Simulation summary

Within PBEsol+DMFT, PtMn (P4/mmm) is found to have a max. long-lived d moment (PM state) of 3.938 μB and a highest instantaneous on-site magnetic moment of the d electrons of 4.042 μB.
Within PBEsol+DMFT, NbCaP (P4/nmm) is found to have a max. long-lived d moment (PM state) of 0.099 μB, a highest instantaneous on-site magnetic moment of the d electrons of 1.712 μB and a quasiparticle mass enhancement 1/Z of 1.054.
Within PBEsol+DMFT, Ti₂Se (P6₃/mmc) (-3.6% biaxial strain in the (0001) plane) is found to have a max. long-lived d moment (PM state) of 0.112 μB, a highest instantaneous on-site magnetic moment of the d electrons of 1.628 μB and a quasiparticle mass enhancement 1/Z of 1.197.
Ni₃Ba (R-3m) was studied in PBEsol+DMFT, where its max. long-lived d moment (PM state) equals 0.267 μB, its highest instantaneous on-site magnetic moment of the d electrons equals 0.997 μB and its quasiparticle mass enhancement 1/Z equals 1.900.
Nb₂Zr₂CN₃ (Cmmm) was studied in PBEsol+DMFT, where its max. long-lived d moment (PM state) equals 0.110 μB, its highest instantaneous on-site magnetic moment of the d electrons equals 1.616 μB and its quasiparticle mass enhancement 1/Z equals 1.076.
TiBaN₂ (P4/nmm) (on the lattice of BaHfN2) was studied in PBEsol+DMFT, where its max. long-lived d moment (PM state) equals 0.015 μB and its highest instantaneous on-site magnetic moment of the d electrons equals 1.384 μB.
SnNbSSe₃ (P3m1) was studied in PBEsol+DMFT, where its max. long-lived d moment (PM state) equals 0.266 μB, its highest instantaneous on-site magnetic moment of the d electrons equals 1.706 μB and its quasiparticle mass enhancement 1/Z equals 1.196.
Co₂LaAs₂ (Fmmm) was studied in PBEsol+DMFT, where its max. long-lived d moment (PM state) equals 0.502 μB, its highest instantaneous on-site magnetic moment of the d electrons equals 1.443 μB and its quasiparticle mass enhancement 1/Z equals 1.864.
Within PBEsol+DMFT, Fe₂Pb₂OS₂F₂ (I4/mmm) (on the lattice of Ba2Fe2OS2F2) is found to have a max. long-lived d moment (PM state) of 3.806 μB and a highest instantaneous on-site magnetic moment of the d electrons of 3.834 μB.
Within PBEsol+DMFT, PdRb₂F₅ (P4/mmm) (at 7.5 GPa) is found to have a max. long-lived d moment (PM state) of 0.781 μB and a highest instantaneous on-site magnetic moment of the d electrons of 1.150 μB.
Al₃CuPtRu (Amm2) was studied in PBEsol+DMFT, where its max. long-lived d moment (PM state) equals 0.125 μB, its highest instantaneous on-site magnetic moment of the d electrons equals 1.375 μB and its quasiparticle mass enhancement 1/Z equals 1.094.
Within PBEsol+DMFT, Sn₈Co₃Fe (P422) is found to have a max. long-lived d moment (PM state) of 0.682 μB, a highest instantaneous on-site magnetic moment of the d electrons of 1.845 μB and a quasiparticle mass enhancement 1/Z of 1.472.